PET-OMAD-S (machine-learned potential) run on Rb2PdBr4Cl2 (101) surface (space group I4/mmm), 17.6 Å thin film finished: surface energy = 0.06 J/m^2